DFT (PBE) predicts that Pb4S2SeTe (P2/m, #10) ((001) biaxial strain, ε = -0.5%) has an energy relative to the unstrained cell of 0.373 meV/atom and a mean in-plane stress, positive in tension of -0.367 GPa. GFN1-xTB (tight binding) gives Ga4AlP5 (Imm2, #44) ((010) biaxial strain, ε = -0.5%) an energy relative to the unstrained cell of 0.499 meV/atom and a mean in-plane stress, positive in tension of -0.727 GPa. DFT (PBE) predicts that Ge4TeSe3 (R3m) (+3.6% uniaxial strain along [0001]) (remark: doubtful) has an energy relative to the unstrained cell of 2.106 meV/atom. MACE-MPA-0 (machine-learned potential) gives MoFeNi2 (Pmmm) (+1% biaxial strain in the (001) plane) an energy relative to the unstrained cell of 2.762 meV/atom and a mean in-plane stress, positive in tension of 3.572 GPa. PBE+D3(BJ) gives Nb2SSe3 (P-6m2, #187) ((0001) biaxial strain, ε = +0.5%) an energy relative to the unstrained cell of 0.664 meV/atom and a mean in-plane stress, positive in tension of 0.977 GPa. DFT (LDA) predicts that Pb2Sn8Se5Te5 (Cm, #8) ((001) biaxial strain, ε = -0.8%) has an energy relative to the unstrained cell of 0.902 meV/atom and a mean in-plane stress, positive in tension of -0.659 GPa. GFN1-xTB (tight binding) predicts that Ga3PAs2 (Cm, #8) (-2% [010] uniaxial strain) has an energy relative to the unstrained cell of 2.545 meV/atom and a uniaxial stress, positive in tension of -1.814 GPa. DFT (PBEsol) gives monoclinic KO3Cl (applied [100]–[010] shear of +2.25%) an energy relative to the unstrained cell of 0.420 meV/atom and a shear stress of 0.344 GPa. DFT (LDA) predicts that KScO2 (R-3m, #166) (-1.5% [1-100] uniaxial strain) has an energy relative to the unstrained cell of 2.031 meV/atom and a uniaxial stress, positive in tension of -3.343 GPa. GFN1-xTB (tight binding) predicts that Ga4AlAs4Sb (Imm2, #44) (ε = -3.6% along [001], all other strain components zero) has an energy relative to the unstrained cell of 8.159 meV/atom and a uniaxial stress, positive in tension of -3.015 GPa. rigid-ion Morse (force field) predicts that MnAl2O4 spinel (Fd-3m) (-0.8% biaxial strain in the (001) plane) has an energy relative to the unstrained cell of 0.613 meV/atom and a mean in-plane stress, positive in tension of -1.293 GPa. PBE+D3 gives PbZn3Se2Te2 (Cm, #8) ((010) biaxial strain, ε = -1.2%) an energy relative to the unstrained cell of 1.163 meV/atom and a mean in-plane stress, positive in tension of -0.555 GPa. DFT (LDA) predicts that WMoS4 (P-6m2, #187) ((0001) biaxial strain, ε = -2%) has an energy relative to the unstrained cell of 13.91 meV/atom and a mean in-plane stress, positive in tension of -6.847 GPa. DFT (PBE) gives Ir2PtNiSi4 (Pm, #6) ((100) biaxial strain, ε = -1.6%) (remark: doubtful) an energy relative to the unstrained cell of 7.816 meV/atom. PET-OMat-S (machine-learned potential) gives La3LuO6 (Pm) (+1.8% shear strain between [001] and [010]) an energy relative to the unstrained cell of 0.706 meV/atom and a shear stress of 0.786 GPa. spline MEAM (force field) gives Ti (Fm-3m) (-0.8% uniaxial strain along [110]) an energy relative to the unstrained cell of 0.403 meV/atom and a uniaxial stress, positive in tension of -0.924 GPa. DFT (PBEsol) predicts that PbGe3Se4 (Cm, #8) ((010) biaxial strain, ε = +2%) has an energy relative to the unstrained cell of 4.797 meV/atom and a mean in-plane stress, positive in tension of 1.581 GPa. PBE+D3(BJ) gives Ga2TeSe (P3m1, #156) ((0001) biaxial strain, ε = +1.6%) an energy relative to the unstrained cell of 3.659 meV/atom and a mean in-plane stress, positive in tension of 1.395 GPa. PET-MAD-S 1.6 (machine-learned potential) predicts that BaSrTa2O6 (P4/mmm) (-1.6% uniaxial strain along [100]) has an energy relative to the unstrained cell of 4.028 meV/atom and a uniaxial stress, positive in tension of -6.148 GPa. SevenNet-l3i5 (machine-learned potential) predicts that CePbAl2O6 (R32, #155) (under biaxial strain of -3.6% in the (0001) plane, other dimensions fixed) has an energy relative to the unstrained cell of 42.34 meV/atom and a mean in-plane stress, positive in tension of -18.16 GPa. EAM (force field) predicts that Co2Pt3PdNi2 (Pmm2, #25) ((100) biaxial strain, ε = -1%) has an energy relative to the unstrained cell of 1.409 meV/atom and a mean in-plane stress, positive in tension of -1.806 GPa. MACE-MPA-0 (machine-learned potential) predicts that Nb5O12 (C2) (+0.8% biaxial strain in the (100) plane) (remark: doubtful: it relaxed to a cell whose proportions differ from the given one's by over 8%) has an energy relative to the unstrained cell of 0.441 meV/atom and a mean in-plane stress, positive in tension of 0.519 GPa. PBE+D3(BJ) predicts that enargite (Cu3AsS4) ((001) biaxial strain, ε = +1.5%) has an energy relative to the unstrained cell of 3.867 meV/atom and a mean in-plane stress, positive in tension of 2.261 GPa. DFT (r2SCAN) predicts that an isolated sheet of SnGeS2Se2 (uniaxial strain of +1% parallel to the shortest primitive vector) has an energy relative to the unstrained cell of 0.732 meV/atom and a uniaxial stress, positive in tension of 0.676 N/m. PBE+D3(BJ) predicts that Al2AsSb (P-4m2) (-2% uniaxial strain along [110]) has an energy relative to the unstrained cell of 1.969 meV/atom and a uniaxial stress, positive in tension of -1.177 GPa. rigid-ion Morse (force field) predicts that titanium dioxide (TiO2) (P3121, #152) (ε = +1% along [11-20], all other strain components zero) has an energy relative to the unstrained cell of 0.708 meV/atom and a uniaxial stress, positive in tension of 1.191 GPa. DFT (PBEsol) predicts that GaAlB2N4 (P3m1, #156) ((0001) biaxial strain, ε = -3%) has an energy relative to the unstrained cell of 29.30 meV/atom and a mean in-plane stress, positive in tension of -19.48 GPa. PBE+D3(BJ) gives HfZrSnSe6 (P3m1, #156) (under biaxial strain of +2% in the (0001) plane, other dimensions fixed) an energy relative to the unstrained cell of 8.118 meV/atom and a mean in-plane stress, positive in tension of 2.553 GPa. PET-OMat-S (machine-learned potential) predicts that a sheet of Hf2ZrS6 (+2% biaxial strain in its plane) has an energy relative to the unstrained cell of 8.491 meV/atom and a mean in-plane stress, positive in tension of 1.676 N/m. DFT (PBE) predicts that B4 magnesium oxide (-2.4% [1-100] uniaxial strain) has an energy relative to the unstrained cell of 2.666 meV/atom and a uniaxial stress, positive in tension of -2.868 GPa. DFT (PBE) gives FeNiSi2 (P21, #4) ((001) biaxial strain, ε = -4.5%) an energy relative to the unstrained cell of 59.24 meV/atom and a mean in-plane stress, positive in tension of -19.78 GPa. PET-MAD-S 1.6 (machine-learned potential) predicts that MgZnTe2 (P-4m2) (+1% biaxial strain in the (001) plane) has an energy relative to the unstrained cell of 0.938 meV/atom and a mean in-plane stress, positive in tension of 0.469 GPa.